Crystal; Symmetry; Case; Method; Calculated direct band gap [eV]
TiSi₂C₃; P3m1; uniaxially strained by -2% along [0001]; HSE06 hybrid DFT; 2.146